Within r²SCAN, MgZr3Tc2 intermetallic in P4/mmm, #123 is found to have a quadrupole coupling size (Tc) of 7.75 MHz and a highest NQR line (Tc) of 1.29 MHz.
TiNb2In intermetallic in P4/mmm, #123 was studied in r²SCAN, where its electrons per atom (filled shells, Ti 3d) equals 2.8, its band centre from the Fermi level (filled shells, Ti 3d) equals -1.32 eV, its electrons per atom (filled shells, Nb 4d) equals 4.3, its band centre from the Fermi level (filled shells, Nb 4d) equals -1.73 eV, its electrons per atom (filled shells, In 5s) equals 1.0 and its band centre from the Fermi level (filled shells, In 5s) equals -6.53 eV.
Within r²SCAN, Ag2ScO4 (silver scandium oxide) in C2/c, #15 is found to have an electrons per atom (filled shells, Ag 4d) of 9.3, a band centre from the valence band top (filled shells, Ag 4d) of -4.68 eV, an electrons per atom (filled shells, Sc 3d) of 1.1, a band centre from the valence band top (filled shells, Sc 3d) of -3.59 eV, an electrons per atom (filled shells, O 2p) of 4.9 and a band centre from the valence band top (filled shells, O 2p) of -3.47 eV.
Within r²SCAN+rVV10, LaAg8Te6 (lanthanum silver telluride) in R-3, #148 is found to have a nearest neighbours (Ag–Te) of 2.78 Å and a nearest neighbours (La–Te) of 3.21 Å.
Sr6As2PS in P2_1/c, #14 was studied in r²SCAN+rVV10, where its net magnetic moment equals 0.10 μB/atom.
Within r²SCAN, NbMnGa intermetallic in Imma, #74 is found to have an electrons per atom (filled shells, Nb 4d) of 4.3, a band centre from the Fermi level (filled shells, Nb 4d) of -1.92 eV, an electrons per atom (filled shells, Mn 3d) of 5.6, a band centre from the Fermi level (filled shells, Mn 3d) of -3.12 eV, an electrons per atom (filled shells, Ga 4s) of 1.1 and a band centre from the Fermi level (filled shells, Ga 4s) of -7.59 eV.
Ca2GaSnN (calcium gallium tin nitride) in P2_1/m, #11 was studied in r²SCAN, where its bulk modulus equals 53 GPa.
Within r²SCAN+rVV10, (C6H10N2)Br2 in P-1, #2 is found to have an electron mass (at 7° from a) of 1.4 m_e, an electron mass (at 16° from [01−1]) of 3.2 m_e and an electron mass (at 4° from [111]) of 8.7 m_e.